First-principles data

[r2SCAN on HSE06 geometries] h-BN [P63/mmc], Mg on B's site next to Si on B's site, at the measured lattice, charge +1, spin 1/2, about C1 symmetry, nucleus: N with 3 B at 1.44 to 1.45 Å, 2.39 Å from the atom with the most spin (remark: in a test radical the isotropic part was over 25% off the all-electron value): ¹⁴N Fermi contact hyperfine constant = 9.70 MHz, axial part b of the ¹⁴N hyperfine interaction (A∥ = a_iso + 2b) = 2.77 MHz
[r2SCAN on HSE06 geometries] α-GaN, complex formed by a calcium-for-gallium substitution and a silicon-for-gallium substitution (Ca_Ga–Si_Ga), charge +1, spin 1/2, about C1 symmetry, nucleus: N with 4 Ga at 1.93 to 1.96 Å, 2.89 Å from the atom with the most spin (remark: in a test radical the isotropic part was over 25% off the all-electron value): ¹⁴N Fermi contact hyperfine constant = 5.11 MHz, axial part b of the ¹⁴N hyperfine interaction (A∥ = a_iso + 2b) = 3.92 MHz
[DD-PBE0 on HSE06 geometries] wurtzite AlN, complex formed by a calcium-for-aluminum substitution and a magnesium-for-aluminum substitution (Ca_Al–Mg_Al), charge 0, spin 1, about Cs symmetry, nucleus: N with 3 Al at 1.92 to 1.94 Å and 1 Ca at 2.22 Å, with the most spin (remark: the ground state is unsure): ¹⁴N Fermi contact hyperfine constant = 11.6 MHz, axial part b of the ¹⁴N hyperfine interaction (A∥ = a_iso + 2b) = 17.7 MHz, e²Qq/h (¹⁴N) = 5.06 MHz, spin-up minus spin-down electron count in the atom's Voronoi cell = 0.745 electrons
[PBEsol on HSE06 geometries] beta-Si₃N₄, complex formed by a silicon-on-nitrogen antisite defect and a titanium-for-silicon substitution (Si_N–Ti_Si), charge 0, spin 1/2, on the N site with 3 Si at a mean 1.73 Å, about Cs symmetry, nucleus: N with 3 Si at 1.75 to 1.85 Å and 1 Ti at 2.35 Å, 2.35 Å from the atom with the most spin: ¹⁴N Fermi contact hyperfine constant = -2.76 MHz, axial part b of the ¹⁴N hyperfine interaction (A∥ = a_iso + 2b) = -0.30 MHz, e²Qq/h (¹⁴N) = -1.06 MHz, spin-up minus spin-down electron count in the atom's Voronoi cell = 0.011 electrons